DFT results

Ag9InGaBi (P3, #143) / DFT (LDA) / DOS within ~0.4 eV of E_F 0.305 states/eV per atom
Fe3CoNi8 (Cmmm), neutral Ni vacancy (site 2 of 3), 24-atom cell / DFT-PBE / DOS within ~0.4 eV of E_F 0.818 states/eV per atom / spin polarization near E_F -55.11 % / total magnetic moment per cell 30.13 μ_B / maximum local spin moment 2.933 μ_B
ditantalum silicide (Ta2Si) (I4/mcm, #140), As-on-Si substitution (As_Si), on 1 of 8 sublattice sites / DFT-r2SCAN / DOS within ~0.4 eV of E_F 0.550 states/eV per atom
Ga2PSb (P3m1, #156) / DFT-PBEsol / DOS within ~0.4 eV of E_F 0.080 states/eV per atom
BaGe5 (Imma), As substituting for Ge (site 1 of 3), 5% As / DFT-PBEsol / DOS within ~0.4 eV of E_F 0.297 states/eV per atom
Co3Ni3Sn4S4 (Cm) / DFT-PBEsol / DOS within ~0.4 eV of E_F 0.631 states/eV per atom
hexagonal rhenium diboride (P6_3/mmc, #194), Al-on-B substitution (Al_B), on 1 of 16 sublattice sites / DFT (LDA) / DOS within ~0.4 eV of E_F 0.230 states/eV per atom
CoNiSi4 (R-3m, #166), Ru-on-Co substitution (Ru_Co), on 1 of 4 sublattice sites / DFT (LDA) / DOS within ~0.4 eV of E_F 0.235 states/eV per atom
TaNbN2 (Imm2, #44) / DFT-r2SCAN / DOS within ~0.4 eV of E_F 0.066 states/eV per atom
BaSn5 (P6/mmm) / DFT-r2SCAN / DOS within ~0.4 eV of E_F 0.461 states/eV per atom
Nb2MoN3 (P-6m2), neutral Nb-on-Mo antisite, 24-atom cell / DFT-PBE / DOS within ~0.4 eV of E_F 0.242 states/eV per atom
HfZr7N8 (C2/m, #12), neutral H interstitial (H_i), 32-atom host supercell / r²SCAN+D3(BJ)-ATM / DOS within ~0.4 eV of E_F 0.314 states/eV per atom
Ta2VC3 (P-3m1, #164), neutral vanadium-on-Ta antisite defect, 24-atom host supercell / DFT-r2SCAN / DOS within ~0.4 eV of E_F 0.393 states/eV per atom
TiGaAl (I4_1md, #109), neutral Ti-on-Al antisite defect (Ti_Al) (next to 2 Al, 6 Ga and 4 Ti), 24-atom host supercell / DFT-PBE / DOS within ~0.4 eV of E_F 0.513 states/eV per atom
TiWTaC3 (I4mm), V substituting for Ta, 1 in 5 / PBE+rVV10L / DOS within ~0.4 eV of E_F 0.350 states/eV per atom
Ti2HfCN2 (P3m1, #156), at a (0001) biaxial strain of +2.4% / DFT-PBEsol / DOS within ~0.4 eV of E_F 0.342 states/eV per atom
TiMoS2Se2 (P3m1) / r²SCAN+rVV10 / DOS within ~0.4 eV of E_F 0.204 states/eV per atom
VMoN2 (P63/mmc), neutral Mo vacancy, 32-atom cell / DFT-PBE / DOS within ~0.4 eV of E_F 0.283 states/eV per atom
SnGe3 (P3m1, #156), neutral vacancy on the Sn sublattice (V_Sn) (site 2 of 2), 32-atom host supercell / DFT-PBE (remark: doubtful) / DOS within ~0.4 eV of E_F 0.240 states/eV per atom
zinc blende SnGe, In-on-Sn substitution (In_Sn), on 1 of 16 sublattice sites / DFT-r2SCAN (remark: doubtful) / DOS within ~0.4 eV of E_F 0.114 states/eV per atom
BaCu2As2 (I4/mmm, #139), Sn-on-As substitution (Sn_As), on 1 of 10 sublattice sites / DFT-r2SCAN / DOS within ~0.4 eV of E_F 0.403 states/eV per atom
HfTa3C4 (R-3m, #166), at a (111) biaxial strain of +3% / DFT-PBE / DOS within ~0.4 eV of E_F 0.326 states/eV per atom
TiAlSi (Fdd2, #43) / DFT-PBE / DOS within ~0.4 eV of E_F 0.774 states/eV per atom
GaAl3N2As2 (R3m, #160), Si-on-N substitution (Si_N) (next to 3 Al and 1 Ga), on 1 of 8 sublattice sites / DFT-PBEsol / DOS within ~0.4 eV of E_F 0.143 states/eV per atom